According to r2SCAN ΔSCF, the Sr(Hf) defect in HfZrO4 (space group Pc, monoclinic) (polar orthorhombic phase, Hf and Zr in alternate (001) planes, charge 0, atom: Hf with 8 O at 1.99 to 2.58 Å, 3.7 Å from the defect) (remark: such values missed their lab check, which had only other elements; the frozen core may make Hf's shifts 10 to 20% too large) has a change in hafnium 4f binding energy from its perfect-crystal value of 0.14 eV, an initial-state contribution to the Hf 4f core-level shift relative to the perfect crystal of 0.14 eV and a ΔEB(Hf 4f) due to final-state effects (vs. the pristine host) of 0.00 eV. According to PBEsol ΔSCF on HSE06 geometries, a Hf atom (bonded to 6 O at 1.98 to 2.44 Å; 2.5 Å from the defect's centre; 1.3 Å into the amorphous HfO2 from the SiO2/HfO2 interface nearest the channel's upper face) at an O vacancy (charge 0; 0.1 Å into the amorphous HfO2 from the SiO2/HfO2 interface nearest the channel's upper face) in a stack of HfO2/SiO2 on Si(001) (remark: atoms' shifts narrowly missed their lab check; one small model of the interface; includes a wider rearrangement of the stack; atoms move off their sites; a final state kept from drawing electrons into an empty level; the frozen core made Hf's shifts 21% too large in test molecules) has a ΔBE(Hf 4f) vs. the interior mean of defect-free amorphous HfO2 of 0.24 eV, a Hf 4f binding energy shift due to initial-state effects, relative to the line averaged over the interior of the amorphous HfO2 before the defect is introduced of 0.27 eV and a core-hole screening part of the hafnium 4f XPS peak shift from the mean position inside the defect-free amorphous HfO2 layer of -0.03 eV. At the PBEsol ΔSCF on r2SCAN geometries level, a Hf atom (bonded to 6 O at 1.97 to 2.37 Å and 1 N at 2.19 Å; 2.2 Å from the defect's centre; 2.7 Å into the amorphous HfO2 from the electrode's outer plane) at an O vacancy (2.0 Å into the amorphous HfO2 from the electrode's outer plane) in a stack of amorphous HfO2 layer between (001)-oriented TaN electrodes with an additional 4.8 oxygen atoms per square nanometre (remark: atoms' shifts narrowly missed their lab check; one small model of the interface; the stack has a lower, rebuilt form; includes a wider rearrangement of the stack; atoms move off their sites; without the defect, a final state screened by an electron from the metal, up to 1 eV under the poorly screened one; a final state screened by an electron from the metal, up to 1 eV under the poorly screened one; the frozen core made Hf's shifts 21% too large in test molecules) shows a XPS binding-energy shift of Hf 4f from the same atom's defect-free value of -0.40 eV, an initial-state component of the Hf 4f CLS vs. the same atom in the defect-free cell of -0.29 eV and a final-state contribution to the Hf 4f core-level shift relative to the same atom without the defect of -0.11 eV. At the PBEsol ΔSCF on HSE06 geometries level, a Hf atom (bonded to 6 O at 1.99 to 2.24 Å; 2.1 Å from the defect's centre; 1.1 Å into the monoclinic HfO2 from the interface) at an O vacancy (charge +2; 0.6 Å into the amorphous SiO2 from the interface) in a stack of m-HfO2(001)/a-SiO2 heterostructure (remark: atoms' shifts narrowly missed their lab check; one small model of the interface; the frozen core made Hf's shifts 21% too large in test molecules) shows a XPS binding-energy shift of Hf 4f from the same atom's defect-free value of 0.87 eV, an initial-state component of the Hf 4f CLS vs. the same atom in the defect-free cell of 0.92 eV and a final-state contribution to the Hf 4f core-level shift relative to the same atom without the defect of -0.05 eV. According to r2SCAN ΔSCF, Ga on Al's site next to Hf on Al's site in wurtzite AlN (space group P63mc) (charge -1, atom: Hf with 4 N at 2.02 to 2.19 Å, part of the defect) (remark: such values missed their lab check, which had only other elements; the frozen core may make Hf's shifts 10 to 20% too large) has a Hf 4f binding energy minus that of hafnium substituting for aluminum in charge state +1 of -1.83 eV, a Hf 4f BE shift due to initial-state effects, relative to the Hf-on-Al defect at q = +1 of -1.53 eV and a final-state component of the Hf 4f CLS (vs. Hf_Al with q = +1) of -0.30 eV. At the PBEsol ΔSCF on r2SCAN geometries level, Hf(Ge)-V(O) in alpha-quartz GeO2 (space group P3_121, trigonal) (charge +2, atom: Hf with 6 O at 1.89 to 2.65 Å, part of the defect) (remark: such values missed their lab check, which had only other elements; the frozen core may make Hf's shifts 10 to 20% too large) shows a Hf 4f binding energy minus that of hafnium substituting for germanium in charge state 0 of 1.36 eV. According to HSE06 ΔSCF on r2SCAN geometries, Hf on Zr's site next to interstitial O in monoclinic ZrO2 (space group P21/c) (charge +2, atom: Hf with 7 O at 2.03 to 2.27 Å, part of the defect) (remark: such values missed their lab check, which had only other elements; the frozen core may make Hf's shifts 10 to 20% too large) has a Hf 4f binding energy minus that of hafnium substituting for zirconium in charge state 0 of 0.57 eV. According to LAK ΔSCF on r2SCAN geometries, a Hf atom (bonded to 6 O at 2.03 to 2.29 Å; 2.2 Å from the defect's centre; 3.2 Å into the monoclinic HfO2(010) from the electrode's outer plane) at an O vacancy (4.3 Å into the monoclinic HfO2(010) from the electrode's outer plane) in a stack of monoclinic HfO2(010) between Mo(110) electrodes with 5.6 more O per nm² (remark: atoms' shifts narrowly missed their lab check; one small model of the interface; a lower structure may be missing; without the defect, a final state screened by an electron from the metal, up to 1 eV under the poorly screened one; the frozen core made Hf's shifts 21% too large in test molecules) has a XPS binding-energy shift of Hf 4f from the same atom's defect-free value of -0.51 eV. At the PBEsol ΔSCF on HSE06+D3(BJ) geometries level, a Hf atom (bonded to 5 O at 1.97 to 2.11 Å; 3.2 Å from the defect's centre; 2.1 Å into the amorphous HfO2 from the interface) at an O dangling bond (backed by one Hf) (charge +1; 2.5 Å into the amorphous HfO2 from the interface) in a stack of a-HfO2/1L-WS2 heterostructure (remark: atoms' shifts narrowly missed their lab check; one small model of the interface; atoms move off their sites; the frozen core made Hf's shifts 21% too large in test molecules) shows a XPS binding-energy shift of Hf 4f from the same atom's defect-free value of 0.06 eV, an initial-state component of the Hf 4f CLS vs. the same atom in the defect-free cell of 0.08 eV and a final-state contribution to the Hf 4f core-level shift relative to the same atom without the defect of -0.02 eV.